First-principles data

At the r2SCAN level, Cs₂Tl₂V₂O₇ (cesium thallium vanadium oxide) in P3̄m1, No. 164 shows a total magnetic moment per atom of 0.00 μB per atom. At the r2SCAN level, B₃N₆NaSr₄ in Im3̄m, No. 229 shows a total magnetic moment per atom of 0.00 μB per atom. At the PBE level, LaSBr in P4/nmm shows a total magnetic moment per atom of 0.00 μB per atom. According to r2SCAN, Na₂ZrS₃ (sodium zirconium sulfide) in C2/m, No. 12 has a total magnetic moment per atom of 0.00 μB per atom. According to r2SCAN, LiMgAuSb (lithium magnesium gold antimonide) in F4̄3m, No. 216 has a total magnetic moment per atom of 0.00 μB per atom. At the r2SCAN level, Ge₂Se₃Tl₂ in R3̄m, No. 166 shows a total magnetic moment per atom of 0.00 μB per atom. At the r2SCAN level, CaAg2(CN)4 in P2/m shows a total magnetic moment per atom of 0.00 μB per atom. At the r2SCAN level, Ca₂RhH₇ (calcium rhodium hydride) in Cmmm, No. 65 shows a total magnetic moment per atom of 0.00 μB per atom. According to r2SCAN, Ti5Si3O in P63/mcm has a total magnetic moment per atom of 0.00 μB per atom. At the r2SCAN+rVV10 level, BaPt(CN)4 in P4/mmm shows a total magnetic moment per atom of 0.00 μB per atom. At the r2SCAN+rVV10 level, K2Te2 in Immm shows a total magnetic moment per atom of 0.00 μB per atom. At the r2SCAN+rVV10 level, Sillén X1 phase BaBiBrO₂ shows a total magnetic moment per atom of 0.00 μB per atom.